First-principles data

Calculations on Ba3Hf2S7 (I4/mmm) (+3.6% shear strain between [110] and [001]) with HSE yield a theoretical VBM–CBM gap of 1.5 eV. With HSE, we obtain for VW3S4Te4 (P3m1, #156) a theoretical VBM–CBM gap of 0.0 eV. With r²SCAN, we obtain for VMoB3 (C2/m) a theoretical VBM–CBM gap of 0.0 eV. With PBEsol+SOC, we obtain for Na2LiCoH6 (P-3m1) a theoretical VBM–CBM gap of 1.7 eV. With PBE0, we obtain for HfRe2S3Se2Te (Cm, #8) ((001)-plane biaxial strain: -0.8%) (remark: doubtful: the step to a band edge, which was taken from another method's bands, may not hold here) a theoretical VBM–CBM gap of 1.6 eV. With HSE, we obtain for ordered SrMg0.5Cd1.5 (Cm, #8) (same cell size and shape as Sr2MgAl3) a theoretical VBM–CBM gap of 0.0 eV. With GGA-PBEsol, we obtain for FeInO4 (P21/c) a theoretical VBM–CBM gap of 0.0 eV. Calculations on Cd6S5Te (R3) with r2SCANh yield a theoretical VBM–CBM gap of 1.9 eV. Calculations on Fe9Al2Ga (P-3m1) with GGA-PBEsol yield a theoretical VBM–CBM gap of 0.0 eV. Calculations on the Mn-Fe-Pb compound MnFe2Pb3 (Cmmm, #65) with HSE yield a theoretical VBM–CBM gap of 0.0 eV. With DFT-LDA, we obtain for cubic LaTiO3 (Pm-3m) (at 16 GPa) a theoretical VBM–CBM gap of 0.0 eV. As measured, LaTiO3 (orthorhombic perovskite, Pbnm, Pnma) at ambient pressure has a band gap of 0.2 eV. With r2SCAN+D3(BJ), we obtain for C10H2CuF12O4 (P-1) (at 1 GPa) a theoretical VBM–CBM gap of 1.8 eV. With DFT-LDA, we obtain for Sc9Al3SO2 (P-3m1, #164) a theoretical VBM–CBM gap of 0.0 eV. Calculations on barium digermanide (P6/mmm, #191) with SOGGA11 yield a theoretical VBM–CBM gap of 0.0 eV. Experimentally, BaGe2 (orthorhombic, Pnma) has a band gap of 1.0 eV. With r²SCAN, we obtain for the Sc-Pd-Sn compound ScPdSn (P-62m, #189) (+1% axial strain in the [0001] direction) a theoretical VBM–CBM gap of 0.0 eV. With r2SCAN+rVV10, we obtain for FeGe2F6 (P-1, #2) a theoretical VBM–CBM gap of 1.1 eV.